DFT results

crystal & space group & case & method & remark & surface energy γ [J/m²] \\
\hline
Fe$_2$VSc & P4/mmm & (110) facet, 4.1 Å thick layer & DFT-r2SCAN & doubtful & 1.5 \\
Al$_2$Ir & Cmcm & (001) facet, 17.8 Å thick layer & DFT-r2SCAN & - & 1.8 \\
HfGeTe & P4/nmm & (100) facet, 7.7 Å thick layer & rev-vdW-DF2 & doubtful: it includes the strain energy of another functional's geometry & 1.3 \\
Nb$_2$Y$_2$C$_3$ & C2/m & (001) facet, 10.9 Å thick layer & DFT-HSE06 & doubtful: it includes the strain energy of another functional's geometry & 1.8 \\
CoTi & Cmcm & (001) facet, 4.0 Å thick layer & DFT (LDA) & doubtful: it includes the strain energy of another functional's geometry & 2.4 \\
Ni$_2$RhBa$_2$ & R-3m & (10-10) facet, 3.7 Å thick layer & DFT-r2SCAN & doubtful: a label or description may not fit the structure that was computed & 0.7 \\
AlAu$_5$Mg$_4$ & P4/mmm & (110) facet, 9.2 Å thick layer & r²SCAN+D3(BJ)-ATM & doubtful: it includes the strain energy of another functional's geometry & 1.0 \\
CuCaO$_2$ & Cmmm & (110) facet, 13.5 Å thick layer & AM05 & doubtful: it includes the strain energy of another functional's geometry & 1.2 \\
pyrite-type SiN$_2$ & - & (001) facet, 6.7 Å thick layer & WC & - & 2.5 \\
FeLiCs$_2$Cl$_6$ & Fm-3m & (110) facet, 14.1 Å thick layer & DFT-HSE06 & not the ground state & 0.1 \\
Sn$_4$Ru & Ccce & (010) facet, 11.8 Å thick layer & DFT-HSE06 & doubtful: it includes the strain energy of another functional's geometry & 0.7 \\
PtAuAg2 & C2/m & (010) surface, 4.2 Å film & DFT-PBEsol & - & 1.5 \\
In$_3$Rh$_2$ & P-3m1 & (0001) facet, 21.9 Å thick layer & WC & doubtful: it includes the strain energy of another functional's geometry & 1.0 \\
BaAg2 & P6/mmm & (11-20) surface, 14.4 Å film & HSE12 & doubtful: it includes the strain energy of another functional's geometry & 0.6 \\
L12 InAg$_3$ & - & (311) facet, 7.5 Å thick layer & DFT-PBEsol & - & 1.0 \\
AlBaLiF$_6$ & P312 & (11-20) facet, 10.3 Å thick layer & DFT-PBEsol & - & 0.6 \\
cotunnite-type MnF2 & Pnma & (001) surface, 13.7 Å film & DFT-r2SCAN & not the ground state; doubtful: the cells may differ in a second way, such as a distortion that only some of them made, so their differences needn't come from the stated change & 0.5 \\
In$_2$Ti$_2$N & R-3m & (10-11) facet, 8.1 Å thick layer & r²SCAN+rVV10 & doubtful: it includes the strain energy of another functional's geometry & 1.9 \\
ordered Mg$_{0.5}$Hg$_{0.5}$Te & Pmn2$_1$ & (100) facet, 4.6 Å thick layer & DFT-r2SCAN & - & 0.2 \\
GaGe$_2$Bi & I-42d & (110) facet, 10.6 Å thick layer & DFT-r2SCAN & - & 0.7 \\
ZnHf$_2$Si & P2$_1$/m & (110) facet, 8.9 Å thick layer & PET-MAD-S 1.6 (machine-learned potential) & - & 2.5 \\
K2SiH6 & P-3m1 & (11-20) surface, 10.6 Å film & r²SCAN+D4 & doubtful: it includes the strain energy of another functional's geometry & 0.5 \\
Au$_3$Pd$_4$ & Immm & (010) facet, 9.9 Å thick layer & EAM (force field) & - & 1.4 \\
MnCo & Pmma & (100) surface, 5.8 Å film & CHGNet 0.3.0 (machine-learned potential) & - & 1.4 \\